First-principles data

| crystal | space group | theory | remark | result |
|---|---|---|---|---|
| tetragonal HfTaFe2 | P4/mmm, No. 123 | r2SCAN | - | plasma frequency 4.02 eV; rms Fermi velocity 4.06 ×10⁵ m/s; resistivity times mean free path 13.0 ×10⁻¹⁶ Ω m²; lowest plasma frequency 4.02 eV; highest plasma frequency 4.03 eV; resistivity times mean free path along best axis 12.5 ×10⁻¹⁶ Ω m² |
| Pt3Ge2 | Pnma | r2SCAN | metallic, and in good metals electrons carry most of the heat | bulk over shear modulus 3.31; longitudinal sound speed 4.16 km/s; transverse sound speed 1.93 km/s; mean sound speed 2.17 km/s; Debye temperature 256 K; minimum lattice thermal conductivity 0.70 W/(m K) |